When orthorhombic In₂ZrF₁₁ [Ibam, orthorhombic] is calculated with DFT (r2SCAN), the ΔE_hull is 81 meV/atom, the cohesive energy per atom is 4.41 eV/atom and the D_calc is 4.46 g/cc.